First-principles data

Crystal  Space group  Case  Method  N(E) within ~0.4 eV of E_F [states/eV per atom]
ordered Hf0.5Ti0.5Si  #31  Zr atom occupying a Hf lattice site, doped with 25% zirconium  r2SCAN  0.322
Nb2W3Mo2 intermetallic  #160  neutral W vacancy (next to 4 Mo, 4 Nb and 6 W), 28-atom simulation cell  PBEsol  0.602